DFT results

Crystal	Symmetry	Theory	450 nm reflectance [%]	550 nm reflectance [%]	633 nm reflectance [%]	650 nm reflectance [%]
V3Se4	C2/m	r²SCAN	34	33	33	32
Ag6SeF5	C2/m	r²SCAN	15	16	16	16
V3Ru3Si2	R3m	r²SCAN	60	56	55	55
NbNi2P2	P-3m1	r²SCAN	50	53	56	56
Cu2CaGe2	I4/mmm	r²SCAN	41	36	36	36
BaSrPdAl	R3m	r2SCAN+rVV10	53	60	64	64
CaYRhGa	Amm2	r²SCAN	49	59	59	60
In2NiSr	Cmcm	r²SCAN	55	60	64	64
Bi2In6Rh	P-62m	r2SCAN+rVV10	66	72	69	69
Ba2AcPaN4	P2/m	r²SCAN	25	24	23	23
AlRhHf	P-62m	r²SCAN	55	52	52	52
Au2TlNaTe2	P-3m1	r2SCAN+rVV10	41	38	34	33
ordered In0.2Ga0.6Al0.2	C2/m	r²SCAN	85	84	84	84
RhZn2Ge2	C2/m	r²SCAN	57	60	62	62
Ir3RuLa2Si4	P-4m2	r²SCAN	42	40	42	43
Ca2CuAu4Ge3	P-4m2	r²SCAN	55	54	55	56
InRh4Ca2As3	P-4m2	r²SCAN	44	53	57	58
AuAg3Sr	I4mm	r²SCAN	61	71	66	64
Zr2HfP	Cmcm	r²SCAN	50	54	55	56
NiScY2	Pnma	r²SCAN	53	51	52	52
Mo5B2As	I4/mcm	r²SCAN	50	57	65	68
La2Al2I	P63/mmc	r2SCAN+rVV10	39	44	47	48
NiRh3B3	R-3	r²SCAN	45	48	48	49
YZr6Sn4	R-3m	r²SCAN	44	47	47	48
Al3Cu12Ge	P4/mmm	r²SCAN	49	55	80	82
La4Rh7Sb6	Im-3m	r²SCAN	43	43	49	50
RhRuTi2	Fm-3m	r²SCAN	53	49	49	48
PtFe2	P63/mmc	r²SCAN	56	56	56	57
Ga7AgMg2	P-4m2	r²SCAN	71	69	67	67
La8P3OS4	R-3m	r2SCAN+rVV10	24	14	6	5
Ti2PTe	R3m	r²SCAN	40	40	40	41
AlLaGe	P63/mmc	r²SCAN	41	42	51	53